Calculated properties

In4Pd3Pt (space group R3, no. 146) by r2SCAN → electronic DOS in a window of about ±0.4 eV centered on the Fermi energy 0.283 states/eV per atom
Cu2RhMg3, (110)-cut slab, ~9 Å thick, outermost Mg replaced by In by PBEsol → workfunction 4.50 eV
SnFe2Ba3O9 (space group P4/mmm, no. 123) by PBEsol → electronic DOS in a window of about ±0.4 eV centered on the Fermi energy 0.218 states/eV per atom, spin polarisation in the vicinity of the Fermi level -20.65 %, maximum site-projected spin moment 2.870 Bohr magnetons
ZnCo3 (10-10) surface (space group R-3m, no. 166), 5.1 Å thick film by r2SCAN → total magnetic moment per atom 1.39 μB per atom
TiZr4HfN6 (space group P3m1, no. 156), substitutional Sn on the Zr site (site 1 of 4), on 1 of 16 sublattice sites by HSE06 → electronic DOS in a window of about ±0.4 eV centered on the Fermi energy 0.289 states/eV per atom
Ba2Se3 (space group Cmc21, no. 36), neutral Se self-interstitial, 30-atom cell, Se-rich growth conditions by PBEsol+D3(BJ) (remark: doubtful: it includes the strain energy of another functional's geometry) → ΔEf -0.60 eV
Ga2Ge2O7 (010) surface (space group P21/c, no. 14), 9.7 Å thick film by r2SCAN+D3(BJ)-ATM → electron affinity χ 5.46 eV
BiLa2O5 (space group C2, no. 5), substitutional N on the O site (site 2 of 5), on 1 of 20 sublattice sites by r2SCAN → total spin magnetic moment of the cell 1 Bohr magnetons, maximum site-projected spin moment 0.768 Bohr magnetons